Computed values

With DFT (r2SCAN), we obtain for tetragonal NdAuGa3 (I4mm) a formation energy of -0.68 eV/atom.
With DFT (r2SCAN), we obtain for rhombohedral CuAl2Cr3S8 (R3m) a bulk modulus of 98 GPa.